Simulation summary

## 3R-copper(I) aluminate
HSE06 results
net magnetic moment: 0.0 μB/atom